Computed values

When In migration by the vacancy mechanism in hcp Ru [P63/mmc] (path: the lowest for long-range travel, on Ru's site, paired with a vacancy of Ru) is calculated with RPBE, the migration barrier is 2.40 eV. When a surface Hf atom (bonded to 6 O, and to C of the adsorbate; 0.8 Å below the adsorbate-free surface's top heavy atom) beside intact adsorbed AlEt3 on pristine monoclinic HfO2(-111) (at a coverage of 0.76/nm²) is calculated with HSE06 ΔSCF on r²SCAN+rVV10 geometries (remark: its lab check passed, but had no case like this; less sure for a transition metal in a compound), the core-level Hf 4f7/2 binding-energy shift (relative to the substrate's own line) is 0.06 eV. When slip along [001] on the (010) plane of GeO2 [P4_2/mnm, tetragonal] (slip between atomic layers separated by 0.49 Å) is calculated with LDA on r²SCAN geometries (remark: not checked against measurements; the crystal came apart on this path, so it's no barrier to slip), the unstable stacking fault energy (also relaxed sideways) is 2549 mJ/m². We ran rev-vdW-DF2 on free-standing single layer of 1T-HfSe2 with one Hf atom missing (remark: the same atoms are lower as another defect; such values missed their lab check) and found that its transition level above valence band (+2/0) is -0.56 eV, its transition level below conduction band (+2/0) is 1.13 eV and its transition level relative to the vacuum level (+2/0) is -6.25 eV. We ran HSE06 + Boltzmann transport with a constant relaxation time on AlZnY [P6_3/mmc, hexagonal] (r2SCAN-relaxed structure) (remark: the same calculation in r2SCAN missed its lab check on Hall coefficients for a constant mean free path) and found that its ordinary weak-field Hall coefficient at 295 K (negative if electron-like) (field along a) is 0.730 ×10⁻¹⁰ m³/C, its ordinary weak-field Hall coefficient at 295 K (negative if electron-like) (field along c) is 2.85 ×10⁻¹⁰ m³/C and its ordinary weak-field Hall coefficient at 295 K (negative if electron-like) (averaged over directions) is 1.44 ×10⁻¹⁰ m³/C. When Al-substituted rutile TiO2 with interstitial hydrogen (8-f.u. supercell, 1 Al_Ti, 1 H_i) (lowest in energy of the configurations sampled, zero-stress P1 structure, undistorted rutile axes a ≤ b, monodomain at 0 K with strain held fixed) is calculated with DFT-LDA (remark: the same calculation in r2SCAN+rVV10 missed its lab check; undoped rutile TiO2 comes out much too soft), the permittivity between fields of ±1 MV/cm (along c) is 117, the polarization induced by 1 MV/cm (along c, in the stiffer sense) is 10.22 μC/cm², the energy density stored at 1 MV/cm (along c, in the stiffer sense) is 4.94 J/cm³, the polarization induced by 1 MV/cm (along c, in the softer sense) is 10.24 μC/cm² and the energy density stored at 1 MV/cm (along c, in the softer sense) is 4.97 J/cm³. We ran TASK on r²SCAN+rVV10 geometries on a short-circuited MIM structure (insulator: wurtzite AlN(0001), electrodes: RhAl(110)) (8-cation-plane slab, RhAl in the CsCl structure epitaxially strained to the slab, atomically abrupt contacts, no domain walls) (remark: the same calculation in HSE06 missed its lab check; the electrode is strained by up to 6.4%; sensitive to the k-mesh) and found that its electron barrier (interface that the polarization points away from) is 3.94 eV, its electron barrier (interface that the polarization points toward) is 3.80 eV, its hole barrier (interface that the polarization points away from) is 2.06 eV and its hole barrier (interface that the polarization points toward) is 2.20 eV. We ran ωB97X-D3(BJ) on gaseous TiCl3(OCH2CF3)⁻ (doublet, anion of: trichloro(2,2,2-trifluoroethoxo)titanium) and found that its highest Hirshfeld spin population on one Cl atom is 0.04 and its Hirshfeld spin population on the 2,2,2-trifluoroethoxo ligand is 0.01. When the reaction PH* → P* + H* (decomposition of an adsorbed fragment; the group's H moves to a surface Ge atom that is two bonds from its site) bridging the two atoms of one dimer (Ge and Ge) on otherwise clean Si(001)-(2×1) with a Ge top layer (2.36 nm² surface cell) is calculated with r²SCAN+rVV10 (remark: this method missed its lab check on barriers), the activation barrier is 1.40 eV and the reverse barrier is 1.01 eV. We ran r²SCAN+rVV10 on the reaction O-GaMe2* + O → O-GaMe(CH2)* + OH (hydrogen abstraction by a radical; following O-H* + GaMe3 → O-GaMe2* + CH4; the grafted Ga is bonded to one O and one OH of the surface) on hydroxylated β-Ga2O3(010), with 5.8 terminal OH and 5.8 bridging OH per nm² (1.37 nm² cell) and found that its zero-point correction to the activation barrier (from the adsorbed state) is -0.15 eV, its zero-point correction to the transition-state energy (relative to the separated reactants) is -0.12 eV, its zero-point correction to the adsorption energy before reaction is 0.03 eV and its zero-point correction to the reaction energy (from the separated reactants to the separated products) is -0.11 eV. We ran r2SCAN meta-GGA on an In atom (bonded to 5 O; 3.47 Å from the defect) at an O vacancy (charge +2; the missing O was bonded to 2 In and 2 Zn; nearest metals Zn at 2.2 Å, In at 2.4 Å, In at 2.5 Å, Zn at 2.7 Å and Ga at 3.4 Å) in amorphous In-Ga-Zn oxide (In:Ga:Zn = 3:1:1) (remark: such values missed their lab check, which had only other elements; a learned potential made the glass) and found that its quadrupole coupling C_Q of ¹¹⁵In is 208 MHz and its field-gradient asymmetry η is 0.60. When BaCuSn2 [Cmcm] (r2SCAN structure, axes c < a < b) is calculated with LAK + Boltzmann transport with a constant mean free path (remark: the same calculation in r2SCAN missed its lab check; so anisotropic that a polycrystal's value can lie far from the mean), the apparent carrier density from the size of the mean Hall coefficient at 295 K is 15.4 ×10²² cm⁻³ and the Hall mobility at 295 K per nm of mean free path is 0.202 cm²/(V s). When the N_{Si}–Pt_{Si} center in Si (charge 0, spin 1/2, about C1 symmetry, nucleus: Pt with 3 Si at 2.33 to 2.37 Å and 1 N at 2.48 Å, part of the defect and with the most spin) is calculated with HSE06 hybrid DFT (remark: transition-metal guests' couplings missed their lab check; this charge is never the stable one; the orbital term is left out, and may be large), the axial ¹⁹⁵Pt hyperfine coupling b (A∥ = a + 2b) is 280 MHz. We ran r²SCAN+rVV10 on the reaction Si-H + H2O → Si-OH + H2 of one molecule with one Si-H bond in amorphous H12Si108 (a-Si:H, 10 at.% H) (at one 1.5 Å bond picked for a low product, with the attacked Si bonded to 1 H and 3 Si, and the leaving H to 1 Si) (remark: barely checked against measurements; a learned potential made the glass; probably about 0.2 eV too low, to judge by coupled cluster on molecules) and found that its activation barrier (from the molecule's lowest state beside the bond) is 1.40 eV. When GaAs (space group F-43m) doped with Te to 1.4×10²¹ cm⁻³ (6.25% substitution of As) (periodic charge-neutral doping, pristine r2SCAN lattice constants, SOC not included) is calculated with LAK on r²SCAN geometries (remark: the same calculation in HSE06 missed its lab check), the rise of the absorption edge (undoped host with as many electrons in rigid bands) is 0.758 eV, the optical effective mass (undoped host with as many electrons in rigid bands) is 0.249 m_e and the unscreened plasma energy (undoped host with as many electrons in rigid bands) is 2.76 eV. When Al-substituting Zn at the [001] symmetric tilt Σ5 (310) grain boundary in CsCl-type RuAl (0.84 nm² per solute atom) is calculated with r2SCAN meta-GGA (remark: not checked against measurements), the segregation energy from a substitutional site in bulk RuAl (negative if bound) (most stable site) is -0.69 eV. We ran HSE06 on r²SCAN geometries on an O atom (bonded to 1 In and 2 Ga; 3.73 Å from the defect) at interstitial H (charge -1; as a hydroxyl; nearest metals In at 2.6 Å, Ga at 2.7 Å, In at 2.8 Å, In at 2.9 Å and In at 2.9 Å) in In-Ga-Zn oxide (amorphous, 2:2:1 metal atomic ratio) (remark: such values missed their lab check; a learned potential made the glass; the structure isn't a minimum in HSE06; metals trap two of the electrons, and in HSE06 such forms are almost never as stable as charge +1; includes a lasting rearrangement of the glass) and found that its quadrupole coupling C_Q of ¹⁷O is -2.91 MHz. We ran ωB97M-V/C-PCM//B3LYP-D4 on the oxidation of the Ge–Si bond in the SiGe cluster model GeH(SiH3)F-SiH3 by HO2⁻ in water (stepwise oxidative pathway, 1 M etchant, 3 added explicit waters) (remark: this method missed its lab check; ωB97M-V's barriers for Ge and SiGe are far above those from measured etch rates) and found that its Gibbs energy barrier at 25 °C (largest rise from the reactants or any minimum reached first, even off the path) is 42.4 kJ/mol and its log10 of the Eyring rate per bond in s⁻¹ (25 °C, 1 mol/L of etchant) is 5.4. We ran HSE06 hybrid DFT on AlPtCa [Pnma, orthorhombic] (r2SCAN-optimized geometry with lattice parameters b < a < c) and found that its product ρλ of resistivity and mean free path (constant mean free path, along a) is 17.4 ×10⁻¹⁶ Ω m², its product ρλ of resistivity and mean free path (constant mean free path, along b) is 10.1 ×10⁻¹⁶ Ω m², its product ρλ of resistivity and mean free path (constant mean free path, along c) is 35.4 ×10⁻¹⁶ Ω m² and its product ρλ of resistivity and mean free path (constant mean free path, from the conductivity's mean over directions) is 16.2 ×10⁻¹⁶ Ω m². We ran HSE06 on r²SCAN+rVV10 geometries on perovskite CaTiO3 with 1 Y and 1 Nb both substituting for Ti per 8 formula units (lowest-energy config. found, stress σ = 0, s.g. P1) (remark: not checked against measurements) and found that its calculated band gap is 3.9 eV. We ran rev-vdW-DF2 on an adsorbate layer of CN on Si-terminated RhSi(011) with the MnP structure (axes c > a > b) (surface cell area 1.58 nm²) (remark: not checked against measurements; the surface itself rearranges; lies above a mixture of thinner and denser layers in rev-vdW-DF2) and found that its mean formation energy per adsorbate (8.8 per nm², against CH4(g), NH3(g) and H2(g)) is 2.80 eV. When IrLiB [Fddd, orthorhombic] (r2SCAN-optimized geometry with lattice parameters a < b < c) is calculated with r²SCAN + SOC + Boltzmann transport with a constant mean free path (remark: not checked against measurements), the transverse orbital magnetoresistance Δρ/ρ (averaged over three axes, with field times mean free path at 100 T nm) is 1.1 %, the transverse orbital magnetoresistance Δρ/ρ (averaged over three axes, with field times mean free path at 1000 T nm) is 47 %, the longitudinal orbital magnetoresistance Δρ/ρ (averaged over three axes, with field times mean free path at 100 T nm) is 0.28 % and the longitudinal orbital magnetoresistance Δρ/ρ (averaged over three axes, with field times mean free path at 1000 T nm) is 6.0 %. When the surface dissociation step CH3NH2* + * → CH3NH* + H* on Co/Si-terminated CoSi2(110) is calculated with harmonic transition-state theory on RPBE//rev-vdW-DF2, the log10 of the forward rate constant in s⁻¹ (200 °C) is 2.8, the log10 of the forward rate constant in s⁻¹ (300 °C) is 4.5, the log10 of the forward rate constant in s⁻¹ (400 °C) is 5.7, the log10 of the backward rate constant in s⁻¹ (300 °C, per site at unit coverages) is 2.8 and the log10 of the reaction probability per collision from the gas (300 °C) is -7.3. When gaseous Al(cyclo[NSiH2NHSiH2])(CH3CH(CH3)O)(CH3) is calculated with ωB97X-D3(BJ), the dipole moment is 1.17 D.